AgMnSe2 (space group R3m), (11-20) surface, 7.3 Å film by DFT (PBEsol) (remark: not the ground state) → E_surf 0.39 J m-2
NiGe₄ (space group No. 125), (001) facet, film thickness 10.4 Å by hybrid DFT (HSE06) → electronic DOS in a window of about ±0.2 eV centered on the Fermi energy 0.272 states/eV per atom
ZnCu₂Sr₂ (space group No. 71) by DFT (LDA) (remark: doubtful: it includes the strain energy of another functional's geometry) → formation energy per atom -0.07 eV/atom
Ni₄Ti₃ (space group No. 148), Ta incorporated on the Ni sublattice (14-fold site), 1 of 16 replaced by hybrid DFT (HSE06) (remark: doubtful: it includes the strain energy of another functional's geometry) → substitutional energy 1.83 eV